Calculated properties

## cubic RhPS (#198), at 300 K
r²SCAN results
frequency below which heat is carried in 100 nm grains (50%): 127 cm-1
frequency below which heat is carried in 100 nm grains (90%): 275 cm-1

## beta-iron tetraphosphide, at 600 K
r²SCAN results
frequency below which heat is carried in 100 nm grains (50%): 157 cm-1
frequency below which heat is carried in 100 nm grains (90%): 273 cm-1

## rhombohedral lead titanate (PbTiO3) (#148), at 300 K
r²SCAN+rVV10 results
frequency below which heat is carried in 100 nm grains (50%): 51 cm-1
frequency below which heat is carried in 100 nm grains (90%): 262 cm-1

## orthorhombic Fr2Ag2ZrSe4 (#21), at 300 K
r²SCAN+rVV10 results
frequency below which heat is carried in 100 nm grains (50%): 29 cm-1
frequency below which heat is carried in 100 nm grains (90%): 84 cm-1